First-principles data

Formula, System, Functional, Remark, Result
V_O+NH near the interface of amorphous HfO₂ on amorphous InGaZn₄O₇, 0.2 Å into the amorphous HfO2 from interface 1, TASK, one site in one model; the glass itself may hold the carrier; the passivant doesn't stay bonded at the defect; includes a wider rearrangement of the stack; the same calculation in HSE06 missed its lab check, transition level above valence band of amorphous InGaZn4O7 (+3/0) 0.98 eV
oxygen vacancy with incorporated hydrogen near the interface between amorphous Al₂O₃ and the amorphous InGaZn₄O₇ beneath it, 1.0 Å into the amorphous InGaZn4O7 from interface 1, r2SCAN, one site in one model; one charge is only metastable; the glass itself may hold the carrier; the passivant doesn't stay bonded at the defect; includes a wider rearrangement of the stack; its depth differs with its charge; the same calculation in HSE06 missed its lab check, transition level above valence band of amorphous InGaZn4O7 (+3/+1) 1.33 eV